Simulation summary

Compound  System  Method  Remark  Result
low-density non-crystalline InGaZnO4 (mass density 5.53 g/cm³)  O atom (neighbours Ga at 1.80 Å (which has 3 O), Zn at 2.20 Å (5 O), In at 2.22 Å (5 O), In at 2.40 Å (6 O); 2.51 Å from the defect) at an O vacancy (charge +2; the missing O was bonded to 2 In, 1 Ga and 1 Zn; nearest metals Ga at 2.2 Å, In at 2.3 Å, In at 2.6 Å, Zn at 3.7 Å and Zn at 3.7 Å)  r2SCAN  such values missed their lab check; a learned potential made the glass; includes a lasting rearrangement of the glass  ¹⁷O quadrupole coupling constant (C_Q) 5.47 MHz; EFG asymmetry parameter η 0.26
amorphous ternary oxide containing gallium and zinc in a mole ratio of 2 to 1  O atom (bonded to 1 Ga and 2 Zn; 1.59 Å from the defect) at interstitial H (charge +1; as a hydroxyl; nearest metals Zn at 2.3 Å, Ga at 2.4 Å, Zn at 2.6 Å, Zn at 2.8 Å and Ga at 3.1 Å)  HSE06 on r2SCAN geometries  such values missed their lab check; a learned potential made the glass  ¹⁷O quadrupole coupling constant (C_Q) 3.63 MHz